| Compound | System | Functional | Remark | Elastic stiffness C44 [GPa] | Elastic stiffness C55 [GPa] | Elastic stiffness C66 [GPa] |
|---|---|---|---|---|---|---|
| Se-substituted polar orthorhombic ZrO2 (Pca2_1) with Se on 3.12% of the anion sites | cell and ions relaxed to zero stress, Zr32O62Se2 cell, single-domain state, 1 along the long axis, 3 along P measured from the fluorite phase | LDA | not checked against measurements | 46 | 89 | 123 |
| polar orthorhombic (Pca21) Hf0.75Zr0.25O2 with Mg on 6.25% of the cation sites and compensating vacancies on 3.12% of the O sites | stress-free, one quasi-random Hf23Zr7Mg2O62 cell, single domain, axis 1 the long one and 3 along the polarization as counted from fluorite | LDA | not checked against measurements | 77 | 84 | 110 |
| polar o-HfO2 co-doped on the cation sublattice with Ba (6.25%) and Ta (12.5%) | unstressed, one Hf26Ta4Ba2O64 special quasi-random structure, single-domain, long axis labelled 1, positive 3 along the polarization relative to the fluorite parent phase | r2SCAN+rVV10 | not checked against measurements | 91 | 84 | 114 |
| polar o-HfO2 co-doped on the cation sublattice with Al (6.25%) and W (3.12%) | unstressed, one Hf29Al2WO64 special quasi-random structure, single-domain, long axis labelled 1, positive 3 along the polarization relative to the fluorite parent phase | HSE06 | not checked against measurements | 87 | 46 | 103 |
| layered La-doped Pca2₁ HfO2, La on 6.25% of cation sites filling adjacent cation planes ⊥ b in turn, with compensating vacancies on 1.56% of O sites | cell and ions relaxed to zero stress, Hf30La2O63 cell, single-domain state, 1 along the long axis, 3 along P measured from the fluorite phase | r²SCAN | not checked against measurements | 91 | 78 | 116 |
| polar o-ZrO2 co-doped with cation-site La (3.12%) and anion-site H (1.56%) | unstressed, one Zr31LaO63H special quasi-random structure, single-domain, long axis labelled 1, positive 3 along the polarization relative to the fluorite parent phase | r²SCAN | not checked against measurements | 85 | 80 | 115 |
| K-substituted polar orthorhombic Hf0.5Zr0.5O2 with K on 6.25% of cation sites and 4.69% of the O sites vacant to compensate it | unstressed, one Hf15Zr15K2O61 special quasi-random structure, single-domain, long axis labelled 1, positive 3 along the polarization relative to the fluorite parent phase | HSE06 | not checked against measurements; a more distorted form of the stress-free polar phase is lower | 82 | 73 | 99 |
| Mg-substituted polar orthorhombic HfO2 with Mg on 6.25% of cation sites and 3.12% of the O sites vacant to compensate it | (001) thin film under -2% epitaxial strain, equal biaxial, one Hf30Mg2O62 SQS supercell, single-domain, Cartesian 1 along the longest lattice vector of the polar cell, 3 along +P with fluorite as the zero of polarization | LDA | not checked against measurements | 71 | 88 | 120 |